Simulation summary

RPBE run on SiO2 on fully strained Si0.5Ge0.5(001) (a_∥ = a_Si), Si dangling bond (backed by two Si and one Ge, a model of the Pb1 centre) near the interface, 1.0 Å into the Si0.5Ge0.5 from interface 1, total charge 0, reaction: Si• + H2O → Si-OH + H (remark: one path at one site in one model; the released atom ends up bonded, not free; an end point may not be fully relaxed; not checked against measurements) finished: initial-state energy relative to the isolated neutral dangling bond and gas-phase H2O = 0.17 eV, E_TS − E(DB⁰) − E(H2O, gas) = 2.04 eV
r2SCAN+rVV10 run on Ge dangling bond back-bonded to three Si atoms near the SiO2/relaxed Si0.75Ge0.25(001) interface, 0.5 Å into the Si0.75Ge0.25 from interface 2, total charge 0, reaction: Ge• + H2O → Ge-OH + H (remark: one path at one site in one model; the released atom ends up bonded, not free; the reactants have a lower arrangement; not checked against measurements) finished: initial-state energy relative to the isolated neutral dangling bond and gas-phase H2O = -0.25 eV